Computed values

r²SCAN+rVV10 predicts that β-Si$_{3}$N$_{4}$(0001) with 6.0 OH and 6.0 NH per nm², after Br-for-OH exchange at 2.0 per nm² (surface unit cell of 1.50 nm²) (remark: the starting surface has a lower form) has an initial mean Bader charge of surface Si later bonded to 1 added Br of 3.25 e, an average Bader charge on surface Si atoms with 1 added Br, after surface modification of 3.12 e, an average initial length of the Si–N back bonds left unbroken by the modification, for surface Si atoms that bond to 1 added Br of 1.724 angstrom and a mean bond distance from surface Si carrying 1 added Br to its back-bonded N neighbours, intact bonds, after modification of 1.717 angstrom.

r²SCAN ΔSCF on r²SCAN+rVV10 geometries gives a C atom (bonded to 3 H and C; C-C 1.51 Å; one of 6 alike) of intact adsorbed Ti(OiPr)4 on bare Cu(111) (coverage 0.67 per nm²) (remark: not checked against measurements; the hole is probably overscreened in this small cell) a core-level C 1s binding-energy shift (relative to C bonded to 3 H and C in gaseous Ti(OiPr)4, after adding the adsorbate-free surface's work function) of -0.02 eV and a final-state (screening) part of the C 1s shift (relative to C bonded to 3 H and C in gaseous Ti(OiPr)4, after adding the adsorbate-free surface's work function) of -1.56 eV.

PBEsol gives Ti substituting for Ta in a stack of amorphous Ta$_{2}$O$_{5}$ sandwiched between TiN(001) electrodes, with 5.2 nm⁻² of excess O (d = 2.6 Å from the electrode's outermost plane, interface 1, 1 N + 6 O coordination, 8.6×10¹³ cm^-2) (remark: one site in one model; not checked against measurements) a formation energy at the electrode's Fermi level (against hcp Ti and bcc Ta) of -0.05 eV.

HSE06 gives wurtzite ZnO with Co on 33.3% of the cation sites (stress-free, one quasi-random Zn32Co16O48 cell) (remark: the same calculation in r2SCAN+rVV10 missed its lab check; an electronic state is unsure) an in-plane optical dielectric constant (perpendicular to c) of 3.85 and an optical dielectric constant along the c-axis of 3.89.

rev-vdW-DF2 predicts that Si$_{3}$H$_{8}$* + I* → SiH$_{3}$SiH$_{2}$SiH$_{2}$* + HI* on Si-terminated Mo$_{3}$Si(110) with an I precoverage of 5.9 per nm² (1.35 nm² surface supercell) (remark: this method missed its lab check on clean surfaces' barriers; it may split as it lands; the layer rearranges into a higher form than its reference, and a lower one may exist) has an E$_{a}$ relative to separately adsorbed reactants of 1.92 eV.

r2SCAN predicts that the nitrogen-silicon pair (NO–SiAl) in theta-aluminum(III) oxide (charge 0, at a 4-fold site of O, Cs symmetry, local vibrational mode: the only one, shared by the defect's N and Si) (remark: its lab check passed, but had no case like this) has an ω$_{harm}$ of 1030 cm^-1, an ω$_{harm}$ (defect ²⁸Si → ³⁰Si) of 1022 cm^-1 and a harmonic vibrational frequency with the defect's ¹⁴N replaced by ¹⁵N of 1009 cm^-1.

r²SCAN on HSE06 geometries predicts that the aluminum-tantalum pair (AlHf–TaHf) in monoclinic hafnium(IV) oxide (P2$_{1}$/c, No. 14) (charge -1, spin 1/2, about C1 symmetry, nucleus: Hf with 7 O at 2.05 to 2.29 Å, 3.24 Å from the atom with the most spin) has a net unpaired spin inside the atomic Voronoi polyhedron of 0.046 electrons.

r²SCAN+rVV10 predicts that the ligand transfer O* + COF2 → O-COF* + F*, which hands F to a top Ga atom (originally bonded to 3 O) on clean (010) facet of β-Ga$_{2}$O$_{3}$ (surface unit cell of 1.37 nm²) (remark: the surface is metastable, as it has a lower form) has a d_F-Ga (new bond, product) of 1.86 angstrom and a d_C-O (new bond, product) of 1.26 angstrom.

ωB97M-V/SMD//B3LYP-D4 predicts that the first transition state for Al–O bond cleavage in AlCl2(H2O)-OAl(OH)2(H2O) (Al2O3 cluster model) by H3PO4 in water (3 further explicit waters, etchant at 1 mol/L, a path on which the metal first binds the new group; at this point: Al-O forms) has an Al-O Wiberg bond order (bond to the leaving group) of 0.47, a net atomic charge of the aluminum centre from intrinsic atomic orbitals of 1.23 e, a q$_{IAO}$(leaving O) of -0.88 e and a Wiberg bond index (WBI) for the incipient Al–O bond of 0.14.

LAK on r²SCAN geometries gives an O atom (bonded to 3 In; 2.62 Å from the defect) at interstitial H (charge -1; as H on metal; nearest metals In at 1.7 Å, In at 2.0 Å, In at 3.1 Å, In at 3.5 Å and Ga at 3.7 Å) in amorphous In-Ga-Zn-O (In:Ga:Zn = 10:1:1) (remark: such values missed their lab check; a learned potential made the glass; usually not the lowest form at this charge) a C_Q(¹⁷O) of 3.04 MHz.

r2SCAN gives an In atom (bonded to 6 O; 3.45 Å from the defect) at interstitial H (charge -1; as a hydroxyl; nearest metals Ga at 2.5 Å, In at 2.7 Å, Ga at 2.7 Å, In at 2.9 Å and Ga at 3.1 Å) in amorphous In-Ga-Zn-O (In:Ga:Zn = 3:1:1) (remark: such values missed their lab check, which had only other elements; a learned potential made the glass; it may ionize in a larger cell; metals trap two of the electrons, and in HSE06 such forms are almost never as stable as charge +1; includes a lasting rearrangement of the glass; the sign means little, as η is near 1) a ¹¹⁵In NQCC (C_Q) of 226 MHz and an electric-field-gradient (EFG) asymmetry η of 0.93.

r²SCAN-D4//ωB97X-D3(BJ) gives Nb(C$_{2}$H$_{5}$)F$_{4}$ + Zn(C$_{2}$H$_{5}$)$_{2}$ → Nb(C$_{2}$H$_{5}$)$_{2}$F$_{3}$ + Zn(C$_{2}$H$_{5}$)F (gas-phase ligand exchange) (remark: not checked against measurements; the saddle lies below the separated products) an activation enthalpy at 298 K relative to the separated reactants on the singlet surface of -15.3 kJ/mol.

r²SCAN on r²SCAN+rVV10 geometries predicts that a C atom (bonded to 3 H and N) of intact adsorbed HNEtMe on Ir(111), with a quarter layer of O in fcc hollows (2×2) (coverage 0.98 per nm²) has an initial-state Bader charge of C (no core hole) of 0.25 e, a q$_{Bader}$(C) with the core hole (hole charge included) of -0.82 e and a number of electrons gained by the adsorbate on core-hole formation from Bader analysis, which overestimates the charge transfer of 0.33.

r2SCAN gives a Ga atom (bonded to 4 O at 1.82 to 1.91 Å) in amorphous oxide of In and Ga in the atomic ratio 2:1 (non-defective cell, melt-quench realization 8) (remark: such values missed their lab check; a learned potential made the glass) a ⁷¹Ga C_Q of 17.3 MHz and an electric-field-gradient (EFG) asymmetry η of 0.82.

ωB97M-V/SMD//B3LYP-D4 with 12 explicit outer waters gives aqueous [Sc(C2H7O7P2)(H2O)6]²⁺ (square antiprismatic, singlet, ligand bound by 2 phosphoryl O, protonated at alcohol O and phosphoryl O ×3; ligand, in any protonation state: 1-hydroxyethane-1,1-diphosphonate) a net intrinsic atomic orbital charge of the outer-sphere water molecules of 0.77 e.

r2SCAN predicts that interstitial C near the interface of nitrided SiO2 on the polar faces of 4H-SiC (1.8 Å into the amorphous SiO2 from interface 1, the Si face, (0001), of 4H-SiC against nitrided SiO2, bonded to 1 C + 1 H at charge +2, bonded to 1 C + 2 Si at charge -2) (remark: one site in one model; one charge is only metastable; not converged with the cell's size; the same calculation in HSE06 missed its lab check) has a (-1/-2) charge transition level above the VBM of 4H-SiC of 2.94 eV.

r2SCAN predicts that O at a vacancy trap on the B sublattice of zirconium boride (P6/mmm, No. 191) (O coordinated by 1 B) has a QTAIM atomic charge q(O) of -1.56 e and a QTAIM atomic basin volume of O of 9.6 Å3.

optB86b-vdW predicts that a bilayer of PtSSe (Se-Pt-S from the bottom) on H-MoTe2 in AbA CbA stacking (sites labeled bottom to top, uppercase for anions and lowercase for cations, strained to the same lattice parameter) (remark: not checked against measurements) has a potential step ΔV (upper minus lower vacuum) of -882.4 mV, an interlayer C-mode frequency (rigid-layer approximation) of 12.8 cm^-1 and an ω$_{LBM}$ (rigid layers) of 21.8 cm^-1.

r2SCAN predicts that the nitrogen-zirconium pair (NO–ZrLa) in A-type lanthanum sesquioxide (charge -2, at a 6-fold site of O, Cs symmetry, atom: the defect's N, with 1 Zr, 5 La and 4 O as neighbours) has a highest local vibrational mode (LVM) frequency with only this atom allowed to move of 493 cm^-1, a middle principal Einstein frequency of the atom with the rest of the lattice held fixed of 347 cm^-1 and an Einstein-oscillator wavenumber ν̃_E for one atom vibrating along its axis of smallest force constant in an otherwise rigid lattice of 319 cm^-1.

rev-vdW-DF2 gives the surface reaction SiI$_{3}$OH(ad) → SiI$_{3}$(ad) + OH(ad) on Si-terminated MoSi$_{2}$(10$\bar{1}$1) (hexagonal phase) (remark: not checked against measurements; the surface itself rearranges; an adsorbate has partly split) a ΔE of reaction with adsorbates at infinite separation of -1.13 eV.

BEEF-vdW on rev-vdW-DF2 geometries predicts that an ordered monolayer of the sulfonic acid C12H26O3S (R-SO3H → RSO3* + ½ H2, R = dodecyl) on bare Ni(111) (3.21 molecules per nm², 1 per cell) (remark: not checked against measurements) has an average reaction energy per adsorbate (uncoated surface and gas as reference, negative = favourable) of -1.41 eV and a work function of the surface without the monolayer of 5.28 eV.

DD-PBE0 on HSE06 geometries gives the sodium-sodium pair (NaMg–NaMg) in rock-salt magnesium monoxide (charge 0, spin 1, about D2h symmetry, nucleus: Mg with 6 O at 2.03 to 2.12 Å, 2.05 Å from the atom with the most spin, mean of 4 alike) (remark: HSE06, which gave the structure, may spread the hole too far) a ²⁵Mg NQCC of -2.56 MHz and a net unpaired spin inside the atomic Voronoi polyhedron of -0.004 electrons.

optB88-vdW//rev-vdW-DF2 gives MoBr$_{4}$* → MoBr$_{3}$* + Br* on Mo(110) already carrying 3.6 × 10¹⁴ C$_{2}$H$_{5}$/cm² (1.12 nm² surface supercell) (remark: the same calculation in rev-vdW-DF2 missed its lab check on clean surfaces' barriers; an adsorbed state may be short-lived; the saddle has no imaginary mode on a rigid slab; an earlier saddle may be higher; further bonds break past the saddle) an activation barrier relative to the adsorbed reactant of 0.18 eV.

PBEsol on r²SCAN+rVV10 geometries gives niobium substituted on the hafnium site at the 180° domain wall on (100) in ferroelectric Pca2_1 HfO$_{2}$ (tetragonal pattern inverted, polar layers in register, defect in charge state +1 at (0, 0, 0) (non-polar parent cell), wall coverage 1 per 51 Å², O-crossing path for wall motion through the cation plane) (remark: not checked against measurements) a ΔE‡ for motion of the undefected domain wall, same area of wall of 0.103 eV.

rev-vdW-DF2 with HSE06 band edges gives lithium incorporated on the indium sublattice (LiIn) in ordered In$_{0.5}$Al$_{0.5}$P (P$\bar{4}$m2, No. 115) (using elemental reference phases for the atomic chemical potentials) (remark: not checked against measurements) a formation energy (E$_{F}$ = E$_{g}$/2) of 0.39 eV and an equilibrium charge state for a mid-gap Fermi level of -2 e.

r2SCAN predicts that an H atom (of a hydroxyl; nearest O at 1.005 and 1.66 Å; its O has Zn at 2.05 Å (which has 4 O), Zn at 2.06 Å (4 O), Zn at 2.09 Å (4 O)) at interstitial H (charge +1; as a hydroxyl; nearest metals Zn at 2.3 Å, Zn at 2.4 Å, Zn at 2.8 Å, Zn at 2.9 Å and In at 2.9 Å) in amorphous In-Ga-Zn-O (In:Ga:Zn = 1:3:6) (remark: such values missed their lab check, which had only other elements; a learned potential made the glass) has an electric quadrupole coupling constant C_Q of the ²H nucleus of 0.185 MHz and an electric-field-gradient (EFG) asymmetry η of 0.10.

r2SCAN gives yttrium incorporated on the aluminum sublattice (YAl) in OsAl (Pm$\bar{3}$m, No. 221) a QTAIM atomic charge q(Y) of 1.48 e, an atomic magnetic moment of yttrium of 0 Bohr magnetons, a defect relaxation volume of 12.7 Å3, a minimum Y-Os distance of 2.73 angstrom and a minimum Y-Al distance of 3.01 angstrom.

rev-vdW-DF2 gives the reaction IrF6* → IrF5* + F* on Al/Ir-terminated IrAl(110) precovered with 2.9 CH3CH(CH2)CH3 per nm² (1.02 nm² cell) (remark: this method missed its lab check on clean surfaces' barriers; the clean surface's value is doubtful) a ΔΔE_TS (covered − clean, each vs. gas phase) of -0.98 eV.

HSE06 gives the lithium-phosphorus pair (LiGa–PN) in wurtzite gallium mononitride (charge +1, spin 1/2, about C1 symmetry, nucleus: Ga with 3 N at 1.88 to 1.90 Å, 2.94 Å from the atom with the most spin) (remark: this charge is never the stable one) a ⁶⁹Ga quadrupole coupling constant of 93.8 MHz, an EFG asymmetry (V$_{xx}$ − V$_{yy}$)/V$_{zz}$ of 0.11, a net unpaired spin inside the atomic Voronoi polyhedron of 0.031 electrons, a spin-up minus spin-down p occupation in the atom's PAW sphere of 0.009 electrons and a d-projected spin magnetization within the atom's PAW sphere of 0.003 electrons.

HSE06 (partly with r²SCAN force constants) + T-matrix and Boltzmann transport gives aluminum in an interstitial position (Al$_{\mathrm{i}}$) in zinc-blende gallium monophosphide (F$\bar{4}$3m, No. 216) (q = +1, n$_{def}$ = 1 × 10²⁰ cm⁻³, no scattering by free carriers) (remark: the same calculation in r2SCAN missed its lab check on dopants that give free carriers; the defect's scattering is probably a little low) a mode-averaged phonon-defect scattering rate at 0.5 THz with only the interatomic force constants (IFCs) perturbed of 0.018 ns⁻¹, a mode-averaged phonon-defect scattering rate at 1 THz with only the interatomic force constants (IFCs) perturbed of 0.39 ns⁻¹, a mode-averaged phonon-defect scattering rate at 1.5 THz with only the interatomic force constants (IFCs) perturbed of 4.9 ns⁻¹, a mode-averaged phonon-defect scattering rate at 2 THz with only the interatomic force constants (IFCs) perturbed of 150 ns⁻¹ and a mode-averaged phonon-defect scattering rate at 3 THz with only the interatomic force constants (IFCs) perturbed of 95 ns⁻¹.

r2SCAN predicts that the silicon-silicon pair (SiIn–SiIn) in bixbyite diindium trioxide (charge +2, C1 symmetry, local vibrational mode: the 3rd highest of 8 found about its light atoms) (remark: its lab check passed, but had no case like this; further local modes may be missing) has an isotopic shift of the harmonic frequency on replacing both ²⁸Si atoms of the defect with ³⁰Si of -9.1 cm^-1.

LAK on r²SCAN geometries gives an O atom (bonded to 2 Ga and 2 Zn; to 2 Ga and 1 Zn without the defect; 2.70 Å from the defect) at an O vacancy (charge +2; the missing O was bonded to 2 Ga and 1 Zn; nearest metals Zn at 1.5 Å, Ga at 2.1 Å, Ga at 2.9 Å, Zn at 3.1 Å and Ga at 3.3 Å) in amorphous oxide of Ga and Zn in the atomic ratio 1:1 (remark: such values missed their lab check; a learned potential made the glass; includes a lasting rearrangement of the glass) a C_Q(¹⁷O) of -3.31 MHz.